First-principles data

Crystal, Space group, System, Method, Remark, Result
AlIr, Pm-3m, "freestanding (100) thin film (t = 3.14 nm), 21 atomic planes, both outermost planes Al, [010] transport at 300 K", RPBE on rescaled r2SCAN geometries, not checked against measurements, ballistic conductance per unit width 16.0 G₀/nm; ballistic conductance per unit cross-sectional area 0.389 ×10¹⁵ S/m²; (G_bal/A)/(G_bal/A)_bulk 1.13; σ/σ_bulk in the constant relaxation time approximation with τ = τ_bulk 0.953; majority-spin ballistic conductance fraction G_maj/(G_maj + G_min) 56 %
4-atom tantalum nucleus on the clean AlN(10-10) surface, -, not reacted with the substrate, GGA-PBEsol, the same calculation in r2SCAN+rVV10 missed its lab check; the flat form isn't level, energy of the heaped or upright form less the flat-lying form 0.92 eV
amorphous In-Ga-Zn oxide (In:Ga:Zn = 2:1:1), -, "O atom (bonded to 3 In and 1 Zn; 3.15 Å from the defect) at an O vacancy holding one H (charge -1; as H on metal; the missing O was bonded to 3 In and 1 Zn; nearest metals In at 2.0 Å, In at 2.1 Å, Zn at 2.3 Å, In at 2.5 Å and Zn at 3.3 Å)", HSE06 on r2SCAN geometries, "such values missed their lab check; a learned potential made the glass; it may ionize in a larger cell; metals trap two of the electrons, and in HSE06 such forms are almost never as stable as charge +1; includes a lasting rearrangement of the glass", C_Q(¹⁷O) 2.70 MHz
monoclinic HfO2, -, "P-on-O substitution (P_O), charge -1, on the O site with 3 Hf at 2.04 to 2.14 Å, atom: Hf with 6 O at 2.05 to 2.35 Å and 1 P at 2.38 Å, 2.4 Å from the defect", HSE06 ΔSCF on r2SCAN geometries, "such values missed their lab check, which had only other elements; the frozen core may make Hf's shifts 10 to 20% too large", Hf 4f BE shift vs. pristine crystal -0.97 eV
Mg-W co-doped wurtzite AlN with 12.5% Mg and 4.17% W on the cation sites, -, "zero pressure, one Al40Mg6W2N48 SQS, single-domain state", r²SCAN, not checked against measurements, "piezoelectric stress coefficient e33 1.78 C/m2; piezoelectric stress coefficient e31 -0.57 C/m2; piezoelectric stress coefficient e15 -0.26 C/m2; piezoelectric stress constant e31,f of a clamped thin film -1.22 C/m2"
hcp Ru (0001) facet carrying one H adatom per cell, -, 101 Å² surface supercell, r2SCAN + Boltzmann transport, this method missed its lab check, "degree of diffuse electron scattering, 1 - p (0 when purely specular) 0.117; Δρ·d per surface, thick-film limit 0.84 μΩ cm nm; effective diffuse-scattering area per defect 8.3 Å²; defect-induced increase in the resistivity-thickness product, scaled to a defect density of 1 nm⁻² 0.60 μΩ cm nm"
GeSi3, P-4m2, "Fe-on-Si substitution (Fe_Si), chemically ordered alloy, 2g lattice site, coordination shell of 2 Si and 2 Ge with mean radius 2.38 Å", DD-RSH-CAM, this method missed its lab check on levels, FWHM at room temperature of the luminescence from electron capture by a centre of charge 0 0.19 eV
"stepped 4H-SiC(000-1) surface with bilayer steps, H-terminated except at the reaction site", -, "reaction SiH2(g) → SiH2* (addition to dangling bonds; the Si atom bridges the two sites) at an atom of a step's edge and the lower terrace's nearest (bare Si and bare C), 2.62 nm² supercell", r2SCAN+rVV10, a structure isn't fully relaxed, zero-point vibrational energy (ZPVE) correction to the reaction energy of the product relative to the separated reactants 0.21 eV
F_O defect in a-In-Ga-Zn-O with a cation ratio of In:Ga:Zn = 4:1:1, -, "charge +1, as a fluoride ion, with F bonded to In at 2.21 Å, In at 2.25 Å, In at 2.54 Å, In at 2.57 Å", r²SCAN, a learned potential made the glass, "highest defect-mode frequency in the harmonic, fixed-host approximation 333 1/cm; Bader charge on that F atom -0.81 e"
bare amorphous InGaZnO4, -, "Si atom (in Cl5Si2; bonded to 3 Cl and Si) of reacted Si2Cl6 (split into Cl5Si2 (on O and Zn) and Cl (on Ga)), coverage 0.86 per nm²", HSE06 ΔSCF on r2SCAN+rVV10 geometries, "not checked against measurements; one small patch, and a learned potential made the glass; other products may be lower", Si 2p3/2 CLS vs. the Si site with 3 Cl and one Si as bonded neighbors in gas-phase Si2Cl6 -0.24 eV
atomic H adsorbed on Al/Ni-terminated NiAl(110) precovered with 0.6 Ni(Cp) per nm², -, supercell area of 1.64 nm², optB88-vdW//rev-vdW-DF2, the same calculation in rev-vdW-DF2 missed its lab check on clean surfaces, ΔE_f (vs. H2(g)) -0.30 eV
bond-switch-generated a-SiO2 of normal density, -, "one CO2 molecule, at rest in the lowest-energy site of one cell, centered 2.97 Å from the nearest atom of the pristine glass, shortest contact C–O 2.98 Å", r2SCAN+rVV10, the glass is a bond-switching model, highest harmonic normal-mode frequency of the gas species with the glass network fixed 2410 1/cm; 2nd highest harmonic eigenfrequency of the guest with the glass immobilised 1350 1/cm; 3rd highest harmonic eigenfrequency of the guest with the glass immobilised 650 1/cm; harmonic vibrational frequency of the guest's 4th highest mode with the glass atoms frozen 640 1/cm; harmonic vibrational frequency of the guest's 5th highest mode with the glass atoms frozen 130 1/cm; harmonic vibrational frequency of the guest's 6th highest mode with the glass atoms frozen 70 1/cm
amorphous Si3N4 with 4.3×10¹⁴ cm⁻² NH2 and 4.3×10¹⁴ cm⁻² NH, -, "reaction Ru(tmm)(CO)3 → Ru(tmm)(CO)2* + CO (Ru(tmm)(CO)3 = tricarbonyl(trimethylenemethane)ruthenium) at a full inhibitor layer of CF3COOH (bound by CF3COOH + NH2* → C2O2F3* + NH3; 3.4 per nm²), less one molecule per cell,, surface cell area 1.16 nm²", r2SCAN+rVV10, an unconfirmed saddle; one patch of a glass that a learned potential made; the slab has a lower form, d(Ru–N) of the reacting pair at the TS 2.94 Å; d(Ru–C) of the reacting pair at the TS 2.73 Å
gas-phase reaction Si(CH3)3(OCH3) + Si(O)(OSiH3)2 → Si(CH3)3(OSi(OCH3)(OSiH3)2), -, "second reactant: a molecular model of a silanone, which is an Si=O; surface modeled: silica", ωB97X-D3(BJ), -, distance between the Si and O atoms of the reacting bond in the first reactant 1.66 Å; Mayer bond order of the first reactant's reacting silicon–oxygen bond 1.12; Hirshfeld charge of Si in the first reactant 0.43 e
"layered hexagonal AlN co-doped with 8.33 cat% Mg and 8.33 cat% Si, held flat", -, "fully relaxed, single Al40Mg4Si4N48 SQS", r2SCAN+rVV10, not checked against measurements, total energy difference with respect to the wurtzite phase 211.7 meV per formula unit
product complex of the gas-phase reaction Si(CH3)3(NHSi(CH3)3) + Si(NH2)(OSiH3)3 → Si(CH3)3(NHSi(OSiH3)3) + Si(CH3)3(NH2), -, singlet; second reactant: a molecular model of an amino group on oxide; surface modeled: silicon oxynitride, ωB97X-D3(BJ), -, interatomic distance R(Si-N) for the bond cleaved during the reaction 4.39 Å; Mayer bond order (MBO) of the Si–N bond cleaved during the reaction 0.00; interatomic distance R(H-N) for the bond cleaved during the reaction 3.02 Å; Mayer bond order (MBO) of the H–N bond cleaved during the reaction 0.00; Si–N distance (bond formed in the reaction) 1.74 Å; Mayer bond order (MBO) of the Si–N bond created during the reaction 1.03
Pd2Si, P-62m, "randomly placed Pd vacancies, 12.2 per 100 lattice sites, or 18% of the Pd sites", GGA-PBEsol, "a cell changed shape, which a film might not allow", density 8.58 g/cm³; volume dilatation referred to a perfect lattice of as many sites (uncertain by no less than 0.5 percentage points) -6.0 %
outward hopping of atomic N at the Mo(110) facet, -, "N coverage 1.8 nm⁻², lowest-energy subsurface site (depth ≤ 2.15 Å) → lowest-energy adsorption site", RPBE + harmonic transition-state theory on rescaled rev-vdW-DF2 geometries and vibrations, -, log10 k (k in s⁻¹) at 200 °C 10.5; log10 k (k in s⁻¹) at 300 °C 10.9; log10 k (k in s⁻¹) at 400 °C 11.2
amorphous In-Ga-Zn oxide (In:Ga:Zn = 1:1:2), -, "Ga atom (bonded to 4 O; 3.84 Å from the defect) at interstitial H (charge +1; as a hydroxyl; nearest metals Ga at 2.4 Å, Zn at 2.6 Å, Zn at 2.8 Å, Ga at 2.8 Å and In at 3.0 Å)", r²SCAN, "such values missed their lab check; a learned potential made the glass; the sign means little, as η is near 1", quadrupole interaction constant C_Q of the ⁷¹Ga nucleus 18.2 MHz; asymmetry parameter of the nuclear quadrupole interaction 0.93
Al7GaN8, Cm, "Si-on-N substitution (Si_N), ordered alloy, substitution at a 2a site surrounded by 3 aluminum and 1 gallium atoms, on average 1.91 Å away", HSE06, the host's gap may be too narrow; not checked against measurements, E(+/2+) - E_VBM 1.41 eV; E_CBM - E(+/2+) 3.82 eV; E(0/+) - E_VBM 1.95 eV; E_CBM - E(0/+) 3.28 eV; E(−/0) - E_VBM 2.75 eV; E_CBM - E(−/0) 2.48 eV
MoP, P-6m2, "freestanding (10-10) thin film (t = 3.08 nm), 22 atomic layers thick, inequivalent surfaces, P termination on top, current in the [1-210] direction at 300 K", PBEsol on rescaled r2SCAN geometries, not checked against measurements, ballistic conductance per unit width for a Fermi level shift of -0.2 eV 24.4 G₀/nm; ballistic conductance per unit width for a Fermi level shift of -0.1 eV 22.4 G₀/nm; ballistic conductance per unit width for a Fermi level shift of +0.1 eV 22.1 G₀/nm; ballistic conductance per unit width for a Fermi level shift of +0.2 eV 22.2 G₀/nm
the gas-phase dissociation AuCl(PH3)⁻ → Au(PH3) + Cl⁻, -, -, ωB97M-V//ωB97X-D3(BJ), not checked against measurements; the ion may have a lower form, energy change on dissociation at 0 K 1.14 eV
Ti on an outer site of S in free-standing monolayer TiS3, -, -, HSE06, such values missed their lab check, E(+/2+) - E_VBM -0.01 eV; E_CBM - E(+/2+) 1.10 eV; charge-state transition energy E(+2/+1) on the absolute vacuum scale -5.78 eV; E(0/+) - E_VBM 0.60 eV; E_CBM - E(0/+) 0.49 eV; charge-state transition energy E(+1/0) on the absolute vacuum scale -5.16 eV
the transition state of the gas-phase protolysis WCl6 + CH3OH → W(CH3O)Cl5 + HCl, -, singlet path, ωB97X-V, -, H-Cl distance (forming bond) 1.52 Å; Mayer bond order of the developing hydrogen–chlorine bond 0.55
isolated neutral Xe–Pb diatomic system, -, "lowest state identified, spin-unrestricted SCF", scalar-relativistic r2SCAN, -, net number of unpaired spins at a separation of 1.6 Å 2; net number of unpaired spins at a separation of 1.8 Å 2; net number of unpaired spins at a separation of 2 Å 2; net number of unpaired spins at a separation of 2.2 Å 2; net number of unpaired spins at a separation of 2.4 Å 2; net number of unpaired spins at a separation of 2.6 Å 2
"OH-terminated a-Al2O3, 7.2 OH/nm²", -, "etch step *Al + *OH + HF(g) + H2O(g) → *Al-F + H2O(g) + H2O(g) (HF turning OH into H2O, with H2O as the proton's relay), 1.11 nm² supercell", r2SCAN+rVV10, "one patch of a glass that a learned potential made; the surface is metastable, as it has a lower form", lower bound for the TS imaginary mode (magnitude) 72 1/cm
the gas-phase reaction Si(allyl)F3 → SiF3 + allyl, -, -, a collision-limit estimate on PBE0-D3(BJ), not checked against measurements, log10 of an upper bound on the high-pressure rate constant in s⁻¹ at 200 °C -18.1; log10 of an upper bound on the high-pressure rate constant in s⁻¹ at 300 °C -11.7; log10 of an upper bound on the high-pressure rate constant in s⁻¹ at 400 °C -7.2
isolated neutral O–F diatomic system, -, "lowest state identified, spin-unrestricted SCF", scalar-relativistic r2SCAN, -, net number of unpaired spins at a separation of 0.3 Å 3; net number of unpaired spins at a separation of 0.35 Å 3; net number of unpaired spins at a separation of 0.4 Å 3; net number of unpaired spins at a separation of 0.45 Å 3; net number of unpaired spins at a separation of 0.5 Å 3; net number of unpaired spins at a separation of 0.6 Å 3
Si DB backed by three Si atoms near the Si(001)/Al2O3 interface, -, "0.9 Å below the upper Al2O3/Si(001) interface (interface 1), in the Si", HISS, one site in one model; shallow levels aren't counted, stable charge state q for E_F = E_V (Si) 1 e; stable charge state at the Si CBM -1 e
isolated Al adatom on Ti(0001), -, -, r2SCAN+rVV10, this method missed its lab check on metal adatoms, energy of adsorption from the free atom (negative for stable adsorption) -3.688 eV
isolated slab with 6 metal-atom layers built from bulk ferroelectric Pca21 ZrO2 in the (001) orientation, -, "polar c axis, 2 F⁻ adsorbed on the positive surface and 2 O replaced by F on the negative surface per 27 Å² cell, faces labeled by the as-cut polarization", PBEsol on r2SCAN+rVV10 geometries, not checked against measurements, "polymorph energy of the bulk from which the slab was cut, measured from the monoclinic (P21/c) bulk 52.3 meV per cation"
periclase (MgO), -, F-on-O substitution (F_O), DD-RSH-CAM, -, F–Mg nearest-neighbour bond length for charge +1 2.21 Å; off-centre displacement of the F atom at charge +1 0.01 Å; F–Mg nearest-neighbour bond length for charge -1 1.86 Å; off-centre displacement of the F atom at charge -1 0.89 Å